Task: estimate the ωB97M-V//r2SCAN+rVV10 result for the reaction AcOH → C2H3O2* + H* (AcOH = acetic acid) on AlN(0001) with three NH2 and one NH3 per four surface Al atoms (1.00 nm² supercell) (remark: r2SCAN+rVV10 missed its lab check on barriers; the polar slab has an unscreened field).
Answer: barrier height measured from the adsorbed state 0.05 eV and ΔE‡ relative to the separated reactants -0.52 eV

Q: What does r2SCAN+rVV10 give for monoclinic ZrO2 (space group P21/c) with 6.25% Ge on the cation sublattice, the dopants stacked plane by plane in adjacent cation planes perpendicular to the c axis of the polar phase (Zr30Ge2O64 cell at its equilibrium lattice parameters)?
A: The mass density is 5.808 g/cc and the effective polar phonon frequency ω_eff is 347 1/cm.